Compound & Space group & Theory & Result & measured \\
\hline
IrAl$_{2}$ & I4/mmm, no. 139 & r2SCAN meta-GGA & magnetic moment 0.00 μB/atom & - \\
BaMg$_{5}$Ge$_{3}$ & Pnma, no. 62 & r2SCAN meta-GGA & ΔH$_{f}$ -0.44 eV atom⁻¹ & - \\
LiBe2BO4 & I-42m & r2SCAN meta-GGA & density 2.98 g/cm3; ΔE vs. competing phases 35 meV atom⁻¹; atomization energy per atom 6.08 eV atom⁻¹ & - \\
SnTc$_{2}$Br$_{6}$ & P3, no. 143 & r2SCAN meta-GGA & ΔH$_{f}$ -0.37 eV atom⁻¹ & - \\
SmZr$_{2}$N$_{3}$ (10$\bar{1}$0) surface & P6$_{3}$mc, no. 186 & RPBE & energy of hydrogen adsorption with the revised Perdew–Burke–Ernzerhof (RPBE) functional -0.72 eV & - \\
Lu$_{2}$C (10$\bar{1}$3) surface & P$\bar{3}$m1, no. 164 & r2SCAN meta-GGA & surface formation energy 1.55 J m-2 & - \\
Y2Zr5N8 & C2/m & r2SCAN meta-GGA & calculated band gap 0.00 eV & - \\
Y$_{4}$Ga$_{2}$N & I4/mmm, no. 139 & r2SCAN meta-GGA & magnetic moment 0.00 μB/atom & - \\
sperrylite (platinum diarsenide) & - & r2SCAN+rVV10 & calculated band gap 0.41 eV & band gap = 0.8 eV (thermal gap) \\
LiSnN & P6$_{3}$mc, no. 186 & HSE06 hybrid DFT & calculated E$_{g}$ (direct) 2.36 eV & - \\
zinc carbodiimide & P4$_{1}$22, no. 91 & r2SCAN meta-GGA & density 3.45 g/cm3; ΔE vs. competing phases 43 meV atom⁻¹; atomization energy per atom 4.76 eV atom⁻¹ & - \\
SrTh(BO$_{3}$)$_{2}$ & Pmc2$_{1}$, no. 26 & HSE06, of the electrons alone, at long wavelengths & Δn 0.089; refractive index n 1.799 & - \\